DFT results

With PBEsol+U, we obtain for iron(II) chloride [C2/m] (remark: relaxed again into space group R-3m; without LO-TO splitting) a highest phonon wavenumber at q = 0 (without LO–TO splitting) of 267 cm^-1.
With r2SCAN, we obtain for lithium nitridoborate [C2/m] (remark: without LO-TO splitting) a highest phonon wavenumber at q = 0 (without LO–TO splitting) of 1726 cm^-1.
With r2SCAN, we obtain for RbLuO₂ [R3̄m] (remark: without LO-TO splitting) a highest phonon wavenumber at q = 0 (without LO–TO splitting) of 494 cm^-1.
Calculations on NaCaBi [F4̄3m] with r2SCAN+rVV10 (remark: without LO-TO splitting) yield a highest phonon wavenumber at q = 0 (without LO–TO splitting) of 169 cm^-1.